Simulation summary

Compound  Symmetry  Theory  Elastic constant C44 [GPa]  Poisson's ratio (Hill average)  Longitudinal speed of sound in a polycrystal [km/s]  Transverse speed of sound in a polycrystal [km/s]  Elastic Debye temperature [K]
KCoTe₂  R3m, No. 160  PET-OMat-S (machine-learned potential)  16.76  0.276  3.389  1.884  208.5